[PBEsol] (2×1) reconstruction of clean Si(001), band of the antisymmetric Si-H stretch of SiH2 bonded to Ge and Si (mixed with the Si-H stretch of SiH2 bonded to Si; one mode per cell) at the reacting site after the step Si2H6(g) → Si2H5* + H* (at the two atoms of one dimer (bare Si and bare Ge)), 2.4 nm² cell (remark: the product may have lower forms): mean bond distance of the stretching bonds = 1.499 angstrom
[PBEsol] β-Si3N4(0001) with 6.0 NH2/nm² and 6.0 NH/nm², band of the N-H stretch of hydrogen-bonded NH bonded to two Si (one mode per cell) at the reacting site after the step N-H* + SiH3(NiPr2) → N-SiH3* + HNiPr2, 1.5 nm² cell (remark: the product may have lower forms): mean bond distance of the stretching bonds = 1.037 angstrom
[rev-vdW-DF2] trimethylsilylated amorphous SiO2 (2.1 OSiMe3 nm⁻², 2.1 OH nm⁻²), band of the Si-O stretch of OH bonded to Si (mixed with the bend of OH bonded to Si; motion of the slab's own bonds; one mode per cell), 1.5 nm² cell (remark: one small patch, and a learned potential made the glass): mean bond distance of the stretching bonds = 1.636 angstrom
[rev-vdW-DF2] fluorinated wurtzite ZnO(10-10), with 11.9 F per nm², band of the antisymmetric Zn-F stretch of F bonded to three Zn (mixed with the skeletal bend at Zn bonded to four F and O; skeletal bend at Zn bonded to two F and two O; 12 modes per cell), 1.3 nm² cell: mean bond distance of the stretching bonds = 2.030 angstrom